At the LDA level, C20H17ClN2O4 (P1) (at 3 GPa) (remark: doubtful) shows a hole conductivity effective mass (directional harmonic mean) of 2.417 m_0.

According to HSE06, AuCu2GaTe4 (Amm2) has a computed bandgap of 0.00 eV.

At the r²SCAN+SOC level, CuFeS2 (P-4m2) (on the lattice of CuAlS2) shows a net spin moment of 1.10 μB per atom.

According to LDA, HfZr3Se6Te2 (P3m1) (at 1.5 GPa) has a density of states within about 0.4 eV of the Fermi energy of 0.242 states/eV per atom.

At the PET-OMat-S (machine-learned potential) level, Zr3AlC (Pm-3m) (+1% biaxial strain in the (001) plane) shows a strain energy per atom of 3.013 meV per atom and a mean biaxial stress (tension positive) of 2.584 GPa.

At the r2SCAN level, Pb3Ge7 (I-4m2) shows a computed bandgap of 0.00 eV.

According to PBEsol, LaTaO4 (Cmc2_1) (+2.25% shear strain between [001] and [100]) has a computed bandgap of 3.31 eV.

According to vdW-DF, Cd2ZnS2Se (Imm2) has a ΔE_f of -0.82 eV atom⁻¹.